First-principles data

Formula, Case, Method, Remark, Result
amorphous In-Ga-Zn oxide (In:Ga:Zn = 2:3:1), "In atom (bonded to 5 O; 2.91 Å from the defect) at interstitial H (charge -1; as a hydroxyl; nearest metals Ga at 2.3 Å, Zn at 2.5 Å, Zn at 2.8 Å, Ga at 2.9 Å and In at 2.9 Å)", HSE06 on r2SCAN geometries, "such values missed their lab check, which had only other elements; a learned potential made the glass; it may ionize in a larger cell; metals trap two of the electrons, and in HSE06 such forms are almost never as stable as charge +1", C_Q(¹¹⁵In) 136 MHz
amorphous In-Zn oxide (In:Zn = 2:1), "In atom (bonded to 5 O; 2.97 Å from the defect) at interstitial H (charge -1; as H on metal; nearest metals Zn at 1.7 Å, In at 2.1 Å, In at 2.2 Å, In at 3.0 Å and In at 3.0 Å)", DFT (r2SCAN), "such values missed their lab check, which had only other elements; a learned potential made the glass; usually not the lowest form at this charge; the sign means little, as η is near 1", C_Q(¹¹⁵In) -152 MHz; asymmetry parameter η of the electric field gradient tensor 0.98